Compound; Space group; System; Theory; Remark; Result
reaction HCOOH* → HCO* + OH* on Ru(0001) precovered with 1.3 hfac per nm²; -; 1.59 nm² cell, hfac: hexafluoroacetylacetonate; r2SCAN+rVV10//rev-vdW-DF2; "the same calculation in rev-vdW-DF2 missed its lab check on clean surfaces' barriers; an adsorbed state may be short-lived"; activation energy (Ea) relative to the adsorbed reactant state 0.41 eV
reaction NiCp2* → Ni(Cp)* + (Cp)* on Ni/Si-terminated NiSi(111) precovered with 2.6 H per nm²; -; in-plane cell area 1.54 nm²; harmonic transition-state theory on rev-vdW-DF2; "this method missed its lab check on clean surfaces' barriers; DFT didn't follow the whole path; may be too fast, as any rise to the separated fragments isn't counted"; "log₁₀ of the forward rate constant kf (s⁻¹) at 200 °C -2.3; log₁₀ of the forward rate constant kf (s⁻¹) at 300 °C 0.5; log₁₀ of the forward rate constant kf (s⁻¹) at 400 °C 2.5"
third intermediate in the aqueous cleavage of the Zr-O bond of Zr(OH)3-OSi(OH)3 (a cluster model of a silicate of Zr) by H2O2 (keeping its O-O bond); -; "3 further explicit waters, etchant at 1 mol/L, a path on which the metal first binds the new group; at this point: with the bond whole and a new group other than water on the metal"; B3LYP-D4/C-PCM; -; Zr–O distance to the leaving group 2.065 Å
the gas-phase dissociative electron attachment e⁻ + TeH(OtBu) → Te(OtBu) + H⁻; -; -; B2GP-PLYP-D3(BJ)//ωB97X-D3(BJ); not checked against measurements; 0 K thermochemical limit for the reaction 1.99 eV
Nb_2 on fully CH3-terminated Si(111) (one CH3 on each top Si atom); -; best structure from the search, no reaction with the substrate; HSE06+D3(BJ)//r2SCAN+rVV10; "the same calculation in r2SCAN+rVV10 missed its lab check; an atom lies within the surface; includes the cost of raising sunken adatoms to the surface; rests on an intact structure that is metastable against reacting with the surface"; "−E_form per atom of the adsorbed cluster, relative to isolated adatoms (positive = stable) -0.87 eV; energy required to detach a single atom from the cluster onto the bare surface as an isolated adatom -1.75 eV"
Te-doped AlSb (F-43m, 5.4×10²⁰ cm⁻³, 3.12% of Sb sites substituted); -; without spin-orbit coupling, r2SCAN+rVV10 cell size and shape kept as before doping, periodically spaced neutral dopants; TASK on r2SCAN geometries; "not checked against measurements; the sampled k-points may miss some valleys"; EF − E_CBM 0.195 eV
amorphous indium gallium zinc oxide with an atomic ratio of In:Ga:Zn = 2:1:1; -; "Ga atom (bonded to 5 O; 2.70 Å from the defect) at interstitial H (charge -1; as H on metal; nearest metals In at 1.8 Å, Ga at 1.9 Å, Ga at 2.7 Å, Ga at 3.2 Å and In at 3.2 Å)"; r2SCAN; "not checked against measurements; a learned potential made the glass; the structure isn't a minimum in HSE06; usually not the lowest form at this charge; includes a lasting rearrangement of the glass; without the cell's charged background, about 0.2 eV higher per unit of positive charge; with the core hole its sign may differ"; "Ga 1s BE shift (initial state only) vs. mean Ga BE of the defect-free film 0.10 eV; initial-state ΔBE(Ga 1s) vs. the same atom without the defect -0.33 eV"
inward diffusion of H at the Ni-terminated δ-Ni2Si(100) surface; -; axes b < a < c, the most weakly bound atom of an adsorbed layer of 9.6 H atoms/nm² (5 per cell), with the others left on the surface, from its most stable site on the surface to that up to 2.15 Å deep, no tunneling; r2SCAN+rVV10 + harmonic transition-state theory on rescaled rev-vdW-DF2 geometries and vibrations; "not checked against measurements; metastable, as a structure with two adatoms bonded lies lower"; "log₁₀ rate constant (s⁻¹) at 200 °C -1.1; log₁₀ rate constant (s⁻¹) at 300 °C 1.4; log₁₀ rate constant (s⁻¹) at 400 °C 3.1"
monoclinic HfO2; P21/c; Ti on Hf's site next to interstitial Li, net spin 1 μB at charge +2 and 0 μB at charge +1; HSE06; "the same atoms are lower as another defect; the host itself traps this carrier about as well"; "(+1/+2) thermodynamic transition level above the valence band edge 0.27 eV; (+1/+2) thermodynamic transition level below the conduction band edge 5.45 eV"
monoclinic Ga2O3; -; Be_Ga, +1 charge state, tetrahedrally coordinated Ga site, defect density 1×10^20 cm^-3, without phonon-carrier scattering, cell with b < c < a; PBEsol (partly with r2SCAN force constants) + T-matrix and Boltzmann transport; "the same calculation in r2SCAN missed its lab check on dopants that give free carriers; the defect's scattering is probably a little low"; "κph (∥ a, 300 K) 9.92 W/(m K); κL along b at 300 K 16.0 W/(m K); lattice thermal conductivity perpendicular to the ab plane at 300 K 13.1 W/(m K)"
C diffusion along the coincidence interface of Ir(111) with TiN(001); -; 16:11 heterointerface supercell, azimuthal angle 4.3°, misfit strain of 3.6% and 0.3% accommodated in TiN; RPBE; "the same calculation in r2SCAN missed its lab check; an idealized interface"; "barrier to interstitial diffusion of C along [-101] 2.07 eV; barrier to interstitial diffusion of C along [1-21] 2.07 eV"
polar orthorhombic Hf0.5Zr0.5O2 (space group Pca2_1) with 3.12% of the cations replaced by Sc and 1.56% of the anions replaced by H; -; fully relaxed, one Zr16Hf15ScO63H special quasirandom structure (SQS), single-domain, x_1 along the long axis and x_3 along P, with P referenced to fluorite; r2SCAN; not checked against measurements; "stiffness tensor element c11 369 GPa; stiffness tensor element c22 396 GPa; stiffness tensor element c33 393 GPa; stiffness tensor element c23 129 GPa; stiffness tensor element c13 107 GPa; stiffness tensor element c12 140 GPa"